DFT results

We ran PBEsol on HfO$_{2}$ [No. 14] (baddeleyite structure, axes a < b < c, β = 100°, in uniaxial strain normal to (100), lateral lattice held) (remark: past the first instability in r2SCAN) and found that its true tensile stress (at 15% tensile strain) is 23.7 GPa.